DFT results

PtCuAl4 (space group Cmmm) (P = 9 GPa) was studied in DFT (PBEsol), where its atomic volume equals 15.6 Å³/atom.